First-principles data

We ran r²SCAN on an In atom (bonded to 5 O; to 6 O without the defect; 3.89 Å from the defect) at an O vacancy holding two H (charge 0; as two H on metals; the missing O was bonded to 1 In, 1 Ga and 1 Zn; nearest metals Zn at 2.6 Å, In at 2.6 Å, Ga at 2.7 Å, Zn at 2.9 Å and Zn at 3.2 Å) in low-density amorphous InGaZnO<sub>4</sub> (5.53 g/cm³) (remark: such values missed their lab check, which had only other elements; a learned potential made the glass) and found that its ¹¹⁵In quadrupolar coupling constant C_Q is 344 MHz and its quadrupolar asymmetry parameter η<sub>Q</sub> is 0.22.
When an In atom (bonded to 4 O and 1 H; to 4 O without the defect; 2.18 Å from the defect) at interstitial H (charge -1; as H on metal; nearest metals In at 1.8 Å, In at 2.2 Å, Zn at 2.4 Å, In at 2.5 Å and In at 3.1 Å) in amorphous In-Ga-Zn-O (In:Ga:Zn = 4:2:3) is calculated with r²SCAN (remark: such values missed their lab check, which had only other elements; a learned potential made the glass; usually not the lowest form at this charge), the ¹¹⁵In quadrupolar coupling constant C_Q is 141 MHz and the quadrupolar asymmetry parameter η<sub>Q</sub> is 0.64.
When an In atom (bonded to 5 O at 2.06 to 2.30 Å) in a-In-Zn-O (cation ratio In:Zn = 1:2) (non-defective cell, melt-quench realization 2) is calculated with LAK on r2SCAN geometries (remark: such values missed their lab check, which had only other elements; a learned potential made the glass), the ¹¹⁵In quadrupolar coupling constant C_Q is -163 MHz.
When an In atom (bonded to 6 O; to 5 O without the defect; 3.82 Å from the defect) at interstitial H (charge -1; as H on metal; nearest metals Zn at 1.5 Å, In at 2.0 Å, In at 3.3 Å, Zn at 3.6 Å and In at 3.7 Å) in amorphous In-Ga-Zn-O (In:Ga:Zn = 1:1:2) is calculated with HSE06 on r2SCAN geometries (remark: such values missed their lab check, which had only other elements; a learned potential made the glass; usually not the lowest form at this charge; includes a lasting rearrangement of the glass), the ¹¹⁵In quadrupolar coupling constant C_Q is -285 MHz.
We ran r²SCAN on an In atom (bonded to 6 O; to 5 O without the defect; 3.42 Å from the defect) at an O vacancy (charge 0; the missing O was bonded to 3 In and 1 Ga; nearest metals Ga at 1.5 Å, In at 1.8 Å, In at 2.4 Å, In at 3.3 Å and Ga at 3.3 Å) in a-In-Ga-O (cation ratio In:Ga = 3:1) (remark: such values missed their lab check, which had only other elements; a learned potential made the glass; the sign means little, as η is near 1) and found that its ¹¹⁵In quadrupolar coupling constant C_Q is 196 MHz and its quadrupolar asymmetry parameter η<sub>Q</sub> is 0.96.
We ran HSE06 on r2SCAN geometries on an In atom (bonded to 6 O; 2.84 Å from the defect) at interstitial H (charge -1; as a hydroxyl; nearest metals Zn at 2.5 Å, In at 2.8 Å, In at 2.8 Å, Ga at 3.0 Å and Ga at 3.1 Å) in amorphous In-Ga-Zn oxide (In:Ga:Zn = 4:1:1) (remark: such values missed their lab check, which had only other elements; a learned potential made the glass; it may ionize in a larger cell; metals trap two of the electrons, and in HSE06 such forms are almost never as stable as charge +1) and found that its ¹¹⁵In quadrupolar coupling constant C_Q is 292 MHz.
When an In atom (bonded to 6 O; 3.34 Å from the defect) at interstitial H (charge -1; as a hydroxyl; nearest metals Zn at 2.5 Å, In at 2.7 Å, In at 2.8 Å, Ga at 2.9 Å and Zn at 2.9 Å) in amorphous In-Ga-Zn-O (In:Ga:Zn = 2:2:1) is calculated with r²SCAN (remark: such values missed their lab check, which had only other elements; a learned potential made the glass; it may ionize in a larger cell; metals trap two of the electrons, and in HSE06 such forms are almost never as stable as charge +1; includes a lasting rearrangement of the glass), the ¹¹⁵In quadrupolar coupling constant C_Q is 146 MHz and the quadrupolar asymmetry parameter η<sub>Q</sub> is 0.54.
When an In atom (bonded to 5 O; to 4 O without the defect; 3.92 Å from the defect) at an O vacancy holding one H (charge -1; as H on metal; the missing O was bonded to 2 In and 1 Ga; nearest metals Ga at 1.6 Å, In at 1.9 Å, In at 2.3 Å, In at 3.2 Å and Zn at 3.3 Å) in amorphous In-Ga-Zn-O (In:Ga:Zn = 1:2:1) is calculated with HSE06 on r2SCAN geometries (remark: such values missed their lab check, which had only other elements; a learned potential made the glass; metals trap two of the electrons, and in HSE06 such forms are almost never as stable as charge +1), the ¹¹⁵In quadrupolar coupling constant C_Q is -441 MHz.